Calculated properties

When a (10-10)-oriented surface of diiron silicide (Fe2Si) (P-62m, no. 189) (22.2 Å film) is calculated with PBEsol, the work function is 4.9 eV.